Computed values

crystal	space group	system	method	result
tetragonal FeRhCo<sub>2</sub>	P4/mmm	-	PBEsol	DOS within ~0.2 eV of E<sub>F</sub> 1.465 states/eV per atom; average electron speed at the Fermi level 2.597 10⁵ m/s; spin polarization around the Fermi energy -13.86 %; modulus of rigidity (Hill average) 105.2 GPa; VRH Young's modulus 264.9 GPa; elastic constant C<sub>11</sub> 284.6 GPa
Cs3KRb2O6	Imm2	under biaxial strain of +2.4% in the (001) plane	LDA	calculated electronic band gap 1.4 eV
CsCdCl2Br	P4/mmm	-	evGW@r2SCAN	calculated E<sub>g</sub> (direct) 4.813 eV
15R-carborundum	-	uniaxial strain ∥ [1-100]: +0.8%	PET-OMAD-S (machine-learned potential)	energy relative to the unstrained structure 0.940 meV/atom; axial stress under uniaxial loading (tensile positive) 3.571 GPa